DFT results

Task: estimate the band alignment in G0W0 (on r2SCAN's bands) result for the (2-1-12) surface of Tm8C3S6 (P-31m) (against: TiO2) (remark: 4f levels left out).
Answer: barrier for holes from rutile TiO2 by G0W0 -3.46 eV and limiting barrier from rutile TiO2 by G0W0 -3.46 eV